Simulation summary

a single Co adatom at an A step (with a square microfacet) of Ru(0001) by GGA-PBEsol => closest Ru contact distance at the base of the step 2.38 Å, Bader atomic charge at the step foot 0.12 e, unsigned Hirshfeld atomic spin moment at the foot of the step 1.59 Bohr magnetons
a single W adatom on one layer of pseudomorphic Ru on Cu(111) by GGA-PBEsol (remark: the adatom is metastable, as it's lower once it enters or rearranges the surface; the adatom is partly embedded, or the surface buckles under it; the added element's arrangement is assumed) => nearest-neighbor Ru distance at the lowest-energy site 2.30 Å, elevation above the unadsorbed surface's outermost atom at the energetically lowest site 1.37 Å, Bader charge at the lowest-energy site 0.63 e, Hirshfeld spin moment (absolute value) of the adsorbed atom at its global-minimum adsorption site 0.01 Bohr magnetons